First-principles data

Q: What does PBE give for an indium dopant on a tin site (site 1 of 2) in Li3Ag3Sn2 (Pmm2, no. 25) (1 of 8 replaced)?
A: The lattice parameter a is 4.777 angstrom, the b-axis length is 6.117 angstrom, the length of lattice vector c is 5.033 angstrom, the doped-site bond distance d_avg, averaged over the 12 nearest neighbours is 2.978 angstrom and the ΔV_atom/V_atom is 0.001 %.